Computed values

[HSE06] (110)-oriented ScInZnSe₃ surface in Cmcm, d_slab = 11.2 Å: surface energy γ = 0.37 J m-2
[PET-OMAD-S (machine-learned potential)] In4AlP5 in I-4m2, (100) surface, 4.1 Å film: surface energy γ = 0.64 J m-2
[PBEsol] (101̄1)-oriented MgAg₃Ga₃ surface in R3̄m, d_slab = 12.6 Å: surface energy γ = 0.67 J m-2
[r2SCAN] BaSrPd2P2 in P-3m1, (11-20) surface, 8.3 Å film: surface energy γ = 0.99 J m-2
[PBEsol] CaRuGa2 in R-3m, (11-20) surface, 6.3 Å film: surface energy γ = 1.40 J m-2
[MACE-MPA-0 (machine-learned potential)] (100)-oriented ScPdCu surface in Cmcm, d_slab = 8.5 Å: surface energy γ = 1.29 J m-2
[PBEsol] (110)-oriented WSnS₃Te surface in Imm2, d_slab = 10.5 Å: surface energy γ = 0.33 J m-2
[PBEsol] Hf4ZrC5 in I4/mmm, (110) surface, 9.2 Å film: surface energy γ = 1.96 J m-2
[LDA] (100)-oriented ZrNb₂N surface in P4/nmm, d_slab = 9.8 Å (remark: doubtful: it includes the strain energy of another functional's geometry): surface energy γ = 2.79 J m-2
[MACE-MPA-0 (machine-learned potential)] (0001)-oriented VSn₂ surface in P6₂22, d_slab = 12.1 Å: surface energy γ = 0.56 J m-2
[r²SCAN+SOC] Zn5Se3Te2 in R3m, (11-20) surface, 4.1 Å film (remark: doubtful: it includes the strain energy of another functional's geometry): surface energy γ = 0.27 J m-2
[HSE06] (001)-oriented AlSn₄ surface in Ccce, d_slab = 13.2 Å (remark: doubtful: it includes the strain energy of another functional's geometry): surface energy γ = 0.44 J m-2